DFT results

Calculations on interstitial N at the metastable form of the coincidence interface of NiAl(110) with N-terminated wurtzite AlN(000-1) (solute at its lowest-energy site, one per 0.93 nm², with AlN strained 3.7% and -2.7% to fit a 8:11 surface-cell match at 12.4° rotation) with DFT (r2SCAN) (remark: an idealized interface, with no sites tried inside the AlN; the clean interface may be only metastable) yield an atomic volume of the N solute (Voronoi) of 9.9 Å3.